Formula & Space group & Method & Remark & Cell volume per atom [Å³ per atom] \\
\hline
trigonal CsNaMoCl$_6$ & P312, no. 149 & SevenNet-0 (machine-learned potential) & doubtful: it relaxed to a cell whose proportions differ from the given one's by over 8% & 33.7 \\